Computed values

MoO(AsO4) in #85 was studied in r2SCAN+U+rVV10, where its electron band mass equals 5.70 m_e.
Within r2SCAN+rVV10, C10H16BrCuN4S2 in C2/c is found to have an electron band mass of 1.90 m_e.
Within r2SCAN+rVV10, RuMo2Te4 in P-1 is found to have an electron band mass of 0.84 m_e.
demicheleite-(I) (BiSI) was studied in r2SCAN+rVV10, where its electron band mass equals 0.41 m_e.
Within r2SCAN+U, K2GeVF6 in #2 is found to have an electron band mass of 1.20 m_e.
Within DFT (r2SCAN), SrAg2ScF8 in #2 is found to have an electron band mass of 3.00 m_e.
Within DFT (r2SCAN), NaPtPuO6 in P-31c is found to have an electron band mass of 5.60 m_e.
C5H5NO3S in P21/c was studied in r2SCAN+rVV10, where its electron band mass equals 2.30 m_e.
Within r2SCAN+U, Bi5Fe2O12 in C2/m is found to have an electron band mass of 4.10 m_e.
Within DFT (r2SCAN), La2SiO5 in C2/c is found to have an electron band mass of 0.88 m_e.
Cr2Se2ICl in #25 was studied in r2SCAN+rVV10, where its electron band mass equals 0.60 m_e.
K2SrOsO5 in #71 was studied in DFT (r2SCAN), where its electron band mass equals 1.20 m_e.
Within DFT (r2SCAN), Ba(AsF6)(BF4) in Pnma is found to have an electron band mass of 1.40 m_e.
CaTa2O6 in #12 was studied in DFT (r2SCAN), where its electron band mass equals 1.30 m_e.
Within r2SCAN+rVV10, Cs2RbTbCl6 in #14 is found to have an electron band mass of 3.10 m_e.
C10H10BrNO3S in #2 was studied in r2SCAN+rVV10, where its electron band mass equals 7.90 m_e.
Na2FeCl2F4 in #12 was studied in r2SCAN+U, where its electron band mass equals 25.00 m_e.
Within r2SCAN+rVV10, K3BiSc2Se6 in C2/m is found to have an electron band mass of 1.70 m_e.
Hf2TiS6 in C2/m was studied in r2SCAN+rVV10, where its electron band mass equals 0.91 m_e.
Within r2SCAN+U, BaCuFeCmO5 in #99 is found to have an electron band mass of 1.10 m_e.
K2LiNp2S6 in #12 was studied in r2SCAN+rVV10, where its electron band mass equals 4.10 m_e.
Within DFT (r2SCAN), Tl2Pd3PtS6 in #164 is found to have an electron band mass of 0.53 m_e.
C20H14O2S2 in #15 was studied in r2SCAN+rVV10, where its electron band mass equals 9.60 m_e.
BaSnS2 in Pmn21 was studied in r2SCAN+rVV10, where its electron band mass equals 0.38 m_e.